First-principles data

Crystal	Functional	Remark	Result
amorphous Co72Ta11Fe10Zr7	r²SCAN	a learned potential made the glass; some cells are partly ordered	vibrational specific heat (harmonic, T = 500 K) 0.326 J/g·K; vibrational specific heat (harmonic, T = 600 K) 0.329 J/g·K
a-Ta–Bi–Zn–Al–O (19.1 at.% Ta, 8.2 at.% Bi, 3 at.% Zn, 2.6 at.% Al and 67.1 at.% O)	r2SCAN+rVV10	a learned potential made the glass	vibrational specific heat (harmonic, T = 100 K) 0.134 J/g·K; vibrational specific heat (harmonic, T = 150 K) 0.191 J/g·K; vibrational specific heat (harmonic, T = 200 K) 0.234 J/g·K; vibrational specific heat (harmonic, T = 250 K) 0.266 J/g·K; vibrational specific heat (harmonic, T = 300 K) 0.290 J/g·K; vibrational specific heat (harmonic, T = 400 K) 0.322 J/g·K